First-principles data

spinel cobalt ferrite, element: Fe
functional: PBEsol+U+V
average linear-response Hubbard U: 5.72 eV
mean linear-response V (metal–ligand): 0.86 eV
d-orbital contribution to the valence band maximum from PBEsol+U+V: 20 %

crednerite CuMnO₂, element: Mn
functional: PBEsol+U+V
average linear-response Hubbard U: 7.40 eV
mean linear-response V (metal–ligand): 1.15 eV
d-orbital contribution to the valence band maximum from PBEsol+U+V: 75 %